DFT results

r2SCAN+rVV10, against HSE06's band edges predicts that antimony on the sulfur site (Sb(S)) in PdGeS3 in C2/m has a donor depth below E_c of 1.24 eV, an acceptor transition level relative to the valence band maximum of 1.86 eV and a min(E_T − E_V, E_C − E_T) for the deepest defect level of 0.98 eV.
G0W0@r2SCAN (with r2SCAN's spin-orbit coupling added) predicts that Y2ScN3 in P-3m1 has a minimum vertical band gap from one-shot GW with spin-orbit coupling of 1.68 eV and a calculated E_g,dir − E_g (G0W0+SOC) of 0.61 eV.
Experimentally, LiTlHPO3 (C2) has a density of 4.91 g/cm³ (monoclinic, single crystal). r2SCAN+rVV10 predicts that LiTlHPO3 in C2 has a density ρ of 5.12 g/cc, a signed distance to the hull of all other phases (positive above) of 1 meV per atom and a cohesive energy of 4.44 eV per atom.
r²SCAN gives HfZn3 in P6_3/mmc a V/N of 15.6 A^3/atom.